Simulation summary

Cs2HgO2 in I4/mmm, holes
functional: HSE06+SOC
Seebeck coefficient at 900 K (doping 1e+18 per cm³): 823 μV/K
Seebeck coefficient at 900 K (doping 1e+19 per cm³): 624 μV/K
Seebeck coefficient at 900 K (doping 1e+20 per cm³): 426 μV/K
Seebeck coefficient at 900 K (doping 1e+21 per cm³): 230 μV/K

aluminum tantalum oxide (AlTaO₄) in P2₁/c
functional: r²SCAN
rms displacement along one axis at 298 K (Al): 0.065 Å
rms displacement along one axis at 298 K (Ta): 0.060 Å
rms displacement along one axis at 298 K (O): 0.068 Å